YCu3O2(SeO3)2Cl (Pmmn) by r2SCAN meta-GGA -> volume 13.9 Å^3/atom
monoclinic Tl₂U₂HfTe₆ (C2/m) by r²SCAN+rVV10 -> minimum hafnium–tellurium bond distance d_min 2.92 angstrom, minimum uranium–tellurium bond distance d_min 3.13 angstrom, minimum thallium–tellurium bond distance d_min 3.37 angstrom
triclinic La₆IrI₁₀ (P1̄), 193Ir Mössbauer spectrum by r²SCAN+rVV10 -> iridium isomer shift referenced to metallic iridium 3.53 mm/s
orthorhombic V₃Rh₃Pd₂ (Pmmm) by r2SCAN meta-GGA -> average Bader charge of V 1.11 e, average Bader charge of Rh -0.63 e, average Bader charge of Pd -0.73 e
tetragonal Nb₄NiSi (P4/mcc) by r2SCAN meta-GGA -> occupation n_4d per Nb atom 4.3, centre of gravity of the occupied Nb 4d states with respect to the Fermi energy -2.08 eV, occupation n_3d per Ni atom 8.7, centre of gravity of the occupied Ni 3d states with respect to the Fermi energy -2.73 eV, occupation n_3p per Si atom 2.9, centre of gravity of the occupied Si 3p states with respect to the Fermi energy -3.83 eV
monoclinic KZnPS₄ (P2₁/m) by r²SCAN+rVV10 -> electron effective mass 1.20 m_e
monoclinic Sr₂SmSbO₆ (P2₁/c) by r²SCAN shifted to the HSE06 gap -> static refractive index n(0) 1.88, ε_∞ 3.54, refractive index n (λ = 589 nm) 1.91, optical anisotropy Δn in the long-wavelength limit 0.012, birefringence Δn at 589 nm 0.012, Abbe's number 46
monoclinic manganese niobate (C2/m) by r²SCAN+U -> electron density-of-states effective mass 4.9 m_e, effective DOS N_c (T = 300 K) 2.8e+20 cm^-3, energy offset of the next same-spin conduction band 0.01 eV, hole effective mass m_p* 11 m_e, density-of-states mass m_d* for holes 14 m_e, hole effective density of states (Nv) at 300 K 1.3e+21 cm^-3